DFT results

compound & symmetry & method & mean atomic volume [Å^3/atom] \\
\hline
tetragonal Au1 Rb1 S2 & P4/mbm, tetragonal & DFT-PBEsol & 26.0 \\